crystal, method, remark, result
non-crystalline Co–B (85 at.% Co and 15 at.% B), r²SCAN, a learned potential made the glass, harmonic heat capacity (100 K) 0.229 J/(g K); harmonic heat capacity (150 K) 0.319 J/(g K); harmonic heat capacity (200 K) 0.371 J/(g K); harmonic heat capacity (250 K) 0.403 J/(g K); harmonic heat capacity (300 K) 0.423 J/(g K); harmonic heat capacity (400 K) 0.446 J/(g K)
amorphous Al50Si50 oxynitride with 7% N, r²SCAN+rVV10, a learned potential made the glass, harmonic heat capacity (500 K) 0.990 J/(g K); harmonic heat capacity (600 K) 1.05 J/(g K)
SiAlOx glass (Si:Al = 82:18), r²SCAN+rVV10, a learned potential made the glass, harmonic heat capacity (500 K) 0.976 J/(g K); harmonic heat capacity (600 K) 1.04 J/(g K)
amorphous H35C27B20N18 at 2.820 g/cm³, r²SCAN+rVV10, a learned potential made the glass; the glass is under strong stress, harmonic heat capacity (100 K) 0.0985 J/(g K); harmonic heat capacity (150 K) 0.244 J/(g K); harmonic heat capacity (200 K) 0.422 J/(g K); harmonic heat capacity (250 K) 0.617 J/(g K); harmonic heat capacity (300 K) 0.816 J/(g K); harmonic heat capacity (400 K) 1.19 J/(g K)
ZrAlTaOx glass (Zr:Al:Ta = 47:29:24), r²SCAN+rVV10, a learned potential made the glass, harmonic heat capacity (100 K) 0.157 J/(g K); harmonic heat capacity (150 K) 0.250 J/(g K); harmonic heat capacity (200 K) 0.325 J/(g K); harmonic heat capacity (250 K) 0.382 J/(g K); harmonic heat capacity (300 K) 0.425 J/(g K); harmonic heat capacity (400 K) 0.482 J/(g K)
"As–Te–Se glass (12 at.% As, 50 at.% Te and 38 at.% Se)", r²SCAN+rVV10, a learned potential made the glass, harmonic heat capacity (500 K) 0.240 J/(g K); harmonic heat capacity (600 K) 0.241 J/(g K)
B3C6H glass (1.807 g/cc), r²SCAN+rVV10, a learned potential made the glass, harmonic heat capacity (500 K) 1.51 J/(g K); harmonic heat capacity (600 K) 1.69 J/(g K)
"Si-Hf-Al-O-N glass (cation ratio Si:Hf:Al = 50:27:23, N/(N+O) = 0.5)", r²SCAN+rVV10, a learned potential made the glass, harmonic heat capacity (500 K) 0.560 J/(g K); harmonic heat capacity (600 K) 0.592 J/(g K)
"Hf-Lu-Al-O-N glass (cation ratio Hf:Lu:Al = 83:12:5, N/(N+O) = 0.5)", r²SCAN+rVV10, a learned potential made the glass, harmonic heat capacity (100 K) 0.111 J/(g K); harmonic heat capacity (150 K) 0.158 J/(g K); harmonic heat capacity (200 K) 0.196 J/(g K); harmonic heat capacity (250 K) 0.225 J/(g K); harmonic heat capacity (300 K) 0.247 J/(g K); harmonic heat capacity (400 K) 0.275 J/(g K)
Si–Se glass (5 at.% Si and 95 at.% Se), r²SCAN+rVV10, a learned potential made the glass, harmonic heat capacity (500 K) 0.320 J/(g K); harmonic heat capacity (600 K) 0.322 J/(g K)
"silicon germanium zirconium oxide glass (Ge/(Si+Ge+Zr) = 0.3, Zr/(Si+Ge+Zr) = 0.12)", r²SCAN+rVV10, a learned potential made the glass; the cells have voids, harmonic heat capacity (100 K) 0.237 J/(g K); harmonic heat capacity (150 K) 0.355 J/(g K); harmonic heat capacity (200 K) 0.451 J/(g K); harmonic heat capacity (250 K) 0.529 J/(g K); harmonic heat capacity (300 K) 0.593 J/(g K); harmonic heat capacity (400 K) 0.689 J/(g K)
non-crystalline Ni–Ta (57 at.% Ni and 43 at.% Ta), r²SCAN, a learned potential made the glass, harmonic heat capacity (500 K) 0.219 J/(g K); harmonic heat capacity (600 K) 0.221 J/(g K)
ZnMgAlGaOx glass (Zn:Mg:Al:Ga = 49:26:18:7), r²SCAN+rVV10, a learned potential made the glass, harmonic heat capacity (500 K) 0.713 J/(g K); harmonic heat capacity (600 K) 0.738 J/(g K)
BSiYOx glass (B:Si:Y = 55:24:21), r²SCAN+rVV10, a learned potential made the glass, harmonic heat capacity (100 K) 0.259 J/(g K); harmonic heat capacity (150 K) 0.388 J/(g K); harmonic heat capacity (200 K) 0.497 J/(g K); harmonic heat capacity (250 K) 0.588 J/(g K); harmonic heat capacity (300 K) 0.665 J/(g K); harmonic heat capacity (400 K) 0.786 J/(g K)
HfScOx glass (Hf:Sc = 78:22), r²SCAN+rVV10, a learned potential made the glass, harmonic heat capacity (100 K) 0.124 J/(g K); harmonic heat capacity (150 K) 0.188 J/(g K); harmonic heat capacity (200 K) 0.239 J/(g K); harmonic heat capacity (250 K) 0.277 J/(g K); harmonic heat capacity (300 K) 0.305 J/(g K); harmonic heat capacity (400 K) 0.340 J/(g K)
ZnAlOx glass (Zn:Al = 66:34), r²SCAN+rVV10, a learned potential made the glass, harmonic heat capacity (500 K) 0.673 J/(g K); harmonic heat capacity (600 K) 0.697 J/(g K)